Compound & Symmetry & Method & Result \\
\hline
tetragonal ClLaPo & P4/nmm & r²SCAN+rVV10 & number of 5d electrons per lanthanum atom in filled states 1.7; number of 4f electrons per lanthanum atom in filled states 0.2; barycentre of the filled part of the La 4f band referenced to the valence band edge E$_{v}$ -1.91 eV; number of 6p electrons per polonium atom in filled states 4.5; barycentre of the filled part of the Po 6p band referenced to the valence band edge E$_{v}$ -1.73 eV; number of 3p electrons per chlorine atom in filled states 5.3 \\
tetragonal Fe$_{3}$Ni$_{4}$V & I4/mmm & r2SCAN meta-GGA & V-site V$_{zz}$ 0.88 ×10²¹ V/m²; η of the EFG at V 0.00; magnitude of C$_{Q}$(V) 1.11 MHz; V NQR frequency ν$_{NQR}$ (highest line) 0.238 MHz; Ni-site V$_{zz}$ 1.24 ×10²¹ V/m²; η of the EFG at Ni 0.04 \\